First-principles data

Task: estimate the PBEsol result for a neutral Cu antisite on the S site (next to 3 Cu) in hexagonal Na2CuTiS4 (space group No. 187) (supercell size: 32 atoms, reference: pure elements).
Answer: E_form 2.98 eV

Task: estimate the PBEsol result for monoclinic TiMoN2O2 (001) (space group No. 12) (12.6 Å thick film).
Answer: γ_surf 0.77 J/m^2